DFT results

formula	space group	system	theory	separation of the indium–phosphorus neighbours most extended by the load at 0% applied tensile strain [angstrom]	separation of the indium–phosphorus neighbours most extended by the load at 1% applied tensile strain [angstrom]	separation of the indium–phosphorus neighbours most extended by the load at 2.5% applied tensile strain [angstrom]	separation of the indium–phosphorus neighbours most extended by the load at 5% applied tensile strain [angstrom]	separation of the indium–phosphorus neighbours most extended by the load at 7.5% applied tensile strain [angstrom]	separation of the indium–phosphorus neighbours most extended by the load at 10% applied tensile strain [angstrom]
InP	F-43m, #216	ordered alloy formed by replacing 1 out of every 8 In atoms with Cd, cell formula In7CdP8, SG F-43m, charge 0, tensile axis [111], other σij = 0	r2SCAN meta-GGA	2.567	2.576	2.592	2.625	2.666	2.719